Simulation summary

With r²SCAN+D4, we obtain for CdGa2SiO6 [P-6m2] (on the lattice of ZnGa2SiO6) an electronic DOS in a window of about ±0.2 eV centered on the Fermi energy of 0.068 states/eV per atom.